DFT results

CuAg4Al [Pm] by PBE -> theoretical electronic band gap 0.0 eV
ordered AlSe0.5S0.5 [P3m1], ultrathin sheet, layer count 4 by r²SCAN+D3(BJ) -> theoretical electronic band gap 1.8 eV